DFT results

DFT (PBEsol) predicts that InAl3P2Sb2 (space group Amm2) has a formation energy of -0.2 eV atom⁻¹.

PET-OMAD-S (machine-learned potential) gives Zn3SnS4 (space group P4/mmm) a formation energy of -0.5 eV atom⁻¹.

DFT (PBEsol) gives Fe6BGe2 (space group P-62m) a formation energy of -0.2 eV atom⁻¹.

DFT (PBEsol) gives Y4RuZn3 (space group P4/mmm) a formation energy of -0.4 eV atom⁻¹.

DFT (PBEsol) gives Ca3Cd2P4 (space group C2/m) a formation energy of -0.8 eV atom⁻¹.

vdW-DF2 predicts that V2NiPd5 (space group I4/mmm) has a formation energy of -0.1 eV atom⁻¹.

DFT (PBEsol) predicts that K4Li4Te3Se (space group Pm) has a formation energy of -1.1 eV atom⁻¹.

DFT (PBEsol) gives Ti2PtSi2 (space group P4/mbm) a formation energy of -1.0 eV atom⁻¹.

TPSS gives GaAl3Sb3As (space group Pm) (remark: doubtful: it includes the strain energy of another functional's geometry) a formation energy of -0.2 eV atom⁻¹.

DFT (PBEsol) predicts that LiAg2Al3Te6 (space group P31m) has a formation energy of -0.3 eV atom⁻¹.

DFT (r2SCAN) gives rock salt BeO a formation energy of -2.5 eV atom⁻¹. In experiments on BeO (P63mc), the formation enthalpy is -609.4 kJ/mol (298 K).

DFT (PBEsol) predicts that Li6OTe2 (space group P-3m1) has a formation energy of -1.3 eV atom⁻¹.